{"formula": "hexagonal WC", "case": "Sc_W, 1 out of 18", "xc": "r2SCAN meta-GGA", "energy of substitution [eV]": 1.8}
{"formula": "RhMnP", "sg": "P31m", "case": "Cu_Rh, 1 out of 9", "xc": "r2SCAN meta-GGA", "D(E) averaged from about 0.4 eV below to about 0.4 eV above EF [states/eV per atom]": 0.445, "spin polarization near EF [%]": -16.77, "total spin magnetic moment of the cell [μB]": 30.24, "largest local magnetic moment (spin contribution) [μB]": 3.716}